First-principles data

wurtzite CdS (space group P63mc, #186), Pd at the Cd position (PdCd), with the pure elements as reservoirs by r2SCAN+rVV10 with HSE06 band edges (remark: not checked against measurements) -> E_form (EF at midgap) 2.58 eV, stable charge state q at midgap EF 0.00 e
GaAl3P4 (space group P-43m), interstitial Pd, an ordered alloy, with the pure elements as reservoirs by r2SCAN with HSE06 band edges (remark: a lower state may be missing; not checked against measurements) -> E_form (EF at midgap) 0.87 eV, stable charge state q at midgap EF 0.00 e
gallium aluminum antimonide GaAlSb2 (space group P-4m2, #115), Na interstitial (Na_i), an ordered alloy, with the pure elements as reservoirs by rev-vdW-DF2 with HSE06 band edges (remark: a lower state may be missing; not checked against measurements) -> E_form (EF at midgap) 0.22 eV, stable charge state q at midgap EF 1 e
Zn2SnO4 (space group P4122), interstitial Ag, with the pure elements as reservoirs by rev-vdW-DF2 with HSE06 band edges (remark: a lower state may be missing; not checked against measurements) -> E_form (EF at midgap) 2.70 eV, stable charge state q at midgap EF 1 e
galena (PbS) (space group Fm-3m, #225), Al at the Pb position (AlPb), with the pure elements as reservoirs by HSE06 (remark: not checked against measurements) -> E_form (EF at midgap) -0.93 eV, stable charge state q at midgap EF 1 e, formation energy in the +1 charge state with the Fermi level at the valence band maximum -1.33 eV
tungsten oxide WO3 (space group P21/c, #14), Ca at the W position (CaW), with the pure elements as reservoirs by r2SCAN with HSE06 band edges (remark: not checked against measurements) -> E_form (EF at midgap) 5.87 eV, stable charge state q at midgap EF -2 e
Al8SbAs7 (space group F-43m), Br on As's site, an ordered alloy, on the 24g site with 4 Al neighbours at a mean 2.47 Å, with the pure elements as reservoirs by HSE06 (remark: not checked against measurements) -> E_form (EF at midgap) 1.30 eV, stable charge state q at midgap EF 2 e, formation energy in the +2 charge state with the Fermi level at the valence band maximum -0.36 eV, formation energy in the 0 charge state with the Fermi level at the valence band maximum 1.90 eV
rhombohedral TiBaO3, Cd at the Ba position (CdBa), with the pure elements as reservoirs by HSE06 (remark: not checked against measurements) -> E_form (EF at midgap) 5.31 eV, stable charge state q at midgap EF 0.00 e, formation energy in the +4 charge state with the Fermi level at the valence band maximum 1.92 eV, formation energy in the +2 charge state with the Fermi level at the valence band maximum 3.37 eV, formation energy in the 0 charge state with the Fermi level at the valence band maximum 5.31 eV
Al4Sb3As (space group P-43m, #215), K at the Al position (KAl), an ordered alloy, with the pure elements as reservoirs by HSE06 (remark: not checked against measurements) -> E_form (EF at midgap) 2.69 eV, stable charge state q at midgap EF -1 e, formation energy in the 0 charge state with the Fermi level at the valence band maximum 2.96 eV, formation energy in the -1 charge state with the Fermi level at the valence band maximum 3.40 eV, formation energy in the -2 charge state with the Fermi level at the valence band maximum 4.20 eV
indium aluminum phosphide InAl3P4 (space group P-43m, #215), Si at the P position (SiP), an ordered alloy, with the pure elements as reservoirs by r2SCAN with HSE06 band edges (remark: not checked against measurements) -> E_form (EF at midgap) 2.33 eV, stable charge state q at midgap EF -1 e
hafnium zirconium oxide HfZrO4 (space group P21, #4), Pb at the Zr position (PbZr), an ordered alloy, with the pure elements as reservoirs by r2SCAN with HSE06 band edges (remark: not checked against measurements) -> E_form (EF at midgap) 8.64 eV, stable charge state q at midgap EF 0.00 e
magnesium zinc oxide MgZnO2 (space group Pmc21, #26), Mo at the Mg position (MoMg), an ordered alloy, with the pure elements as reservoirs by rev-vdW-DF2 with HSE06 band edges (remark: an unsure finite-size correction; not checked against measurements) -> E_form (EF at midgap) 2.96 eV, stable charge state q at midgap EF 2 e
ScAl7N8 (space group Cm), Cd on Sc's site, an ordered alloy, with the pure elements as reservoirs by HSE06 (remark: a hybrid suits this metal reservoir poorly; not checked against measurements) -> E_form (EF at midgap) 5.21 eV, stable charge state q at midgap EF -1 e, formation energy in the 0 charge state with the Fermi level at the valence band maximum 6.72 eV, formation energy in the -1 charge state with the Fermi level at the valence band maximum 7.89 eV
magnesium zinc selenide MgZn3Se4 (space group P-43m, #215), Ge at the Se position (GeSe), an ordered alloy, in the growth that favours it most, with chemical potentials relative to the elements of 0 eV for Ge and -1.7 eV for Se by r2SCAN with HSE06 band edges (remark: not checked against measurements) -> E_form (EF at midgap) 2.42 eV
cubic BAs (space group F-43m), Au on B's site, with the pure elements as reservoirs by r2SCAN with HSE06 band edges (remark: not converged with the cell's size; not checked against measurements) -> E_form (EF at midgap) 3.83 eV, stable charge state q at midgap EF 0.00 e